Formula & Space group & Theory & Remark & Enthalpy of formation [eV/atom] \\
\hline
Mn$_{2}$IrAl$_{2}$B$_{2}$ & #65 & GGA-PBEsol & - & -0.6 \\
CdPo & F-43m & r2SCAN+SOC & - & -0.3 \\
MoPtSi & #65 & HSE & - & -0.3 \\
Ti$_{5}$In$_{2}$N$_{3}$ & #166 & r²SCAN & - & -1.4 \\
Sc$_{3}$RhCu$_{2}$Al$_{3}$ & #189 & AM05 & - & -0.6 \\
BaBi$_{2}$In$_{2}$O$_{7}$ & #155 & LAK & doubtful: it includes the strain energy of another functional's geometry & -1.8 \\
PbTi$_{2}$SnO$_{6}$ & #38 & HSE & - & -2.4 \\
CdGe3C2 & P3m1 & PET-OMat-S (machine-learned potential) & - & 0.9 \\